DFT results

Crystal, Symmetry, Case, Theory, Remark, Result
Ba4InNbO8, Cmmm, electrons, r2SCAN+SOC, -, Seebeck coefficient at 900 K (doping 1e+18 per cm³) -731 μV/K; Seebeck coefficient at 900 K (doping 1e+19 per cm³) -533 μV/K; Seebeck coefficient at 900 K (doping 1e+20 per cm³) -338 μV/K; Seebeck coefficient at 900 K (doping 1e+21 per cm³) -164 μV/K
CaZn(AsO4)F, C2/c, electrons, HSE06+SOC, -, Seebeck coefficient at 900 K (doping 1e+18 per cm³) -525 μV/K; Seebeck coefficient at 900 K (doping 1e+19 per cm³) -328 μV/K; Seebeck coefficient at 900 K (doping 1e+20 per cm³) -148 μV/K
tetragonal Sc2Rh5GeB2, No. 127, holes, r2SCAN+SOC, "The undoped crystal's own electrons and holes change the coefficient by 10 μV/K or more up to 10²¹ per cm³ at 300 K, up to 10²¹ at 600 K and up to 10²¹ at 900 K, and the second set's often at heavier doping and lower temperature too. Those values, of which some even have their sign reversed, hang on the overlap, and on giving electrons and holes the same relaxation time. r2SCAN can close a real gap. HSE06 gives these bands no gap", Seebeck coefficient at 900 K (doping 1e+18 per cm³) -34 μV/K; Seebeck coefficient at 900 K (doping 1e+19 per cm³) -34 μV/K; Seebeck coefficient at 900 K (doping 1e+20 per cm³) -34 μV/K; Seebeck coefficient at 900 K (doping 1e+21 per cm³) -33 μV/K
Cd2SnGeAs4, I-4, holes, HSE06+SOC, -, Seebeck coefficient at 900 K (doping 1e+18 per cm³) -25 μV/K; Seebeck coefficient at 900 K (doping 1e+19 per cm³) 380 μV/K; Seebeck coefficient at 900 K (doping 1e+20 per cm³) 234 μV/K; Seebeck coefficient at 900 K (doping 1e+21 per cm³) 103 μV/K
hexagonal CaCuBi, No. 194, n-type carriers, r2SCAN+SOC, "The undoped crystal's own electrons and holes change the coefficient by 10 μV/K or more up to 10²⁰ per cm³ at 300 K, up to 10²¹ at 600 K and up to 10²¹ at 900 K, and the second set's often at heavier doping and lower temperature too. Those values hang on the overlap, and on giving electrons and holes the same relaxation time. r2SCAN can close a real gap", Seebeck coefficient at 900 K (doping 1e+18 per cm³) -51 μV/K; Seebeck coefficient at 900 K (doping 1e+19 per cm³) -53 μV/K; Seebeck coefficient at 900 K (doping 1e+20 per cm³) -75 μV/K; Seebeck coefficient at 900 K (doping 1e+21 per cm³) -111 μV/K
Ca4SnSe5, C2/m, electrons, r2SCAN+SOC, -, Seebeck coefficient at 900 K (doping 1e+18 per cm³) -649 μV/K; Seebeck coefficient at 900 K (doping 1e+19 per cm³) -451 μV/K; Seebeck coefficient at 900 K (doping 1e+20 per cm³) -257 μV/K; Seebeck coefficient at 900 K (doping 1e+21 per cm³) -90 μV/K
monoclinic CdZn2Se3, No. 9, n-type carriers, HSE06+SOC, -, Seebeck coefficient at 900 K (doping 1e+18 per cm³) -378 μV/K; Seebeck coefficient at 900 K (doping 1e+19 per cm³) -192 μV/K; Seebeck coefficient at 900 K (doping 1e+20 per cm³) -65 μV/K
wolframite-type MgMoO4, P2/c, electrons, HSE06+SOC, -, Seebeck coefficient at 900 K (doping 1e+18 per cm³) -753 μV/K; Seebeck coefficient at 900 K (doping 1e+19 per cm³) -554 μV/K; Seebeck coefficient at 900 K (doping 1e+20 per cm³) -358 μV/K; Seebeck coefficient at 900 K (doping 1e+21 per cm³) -178 μV/K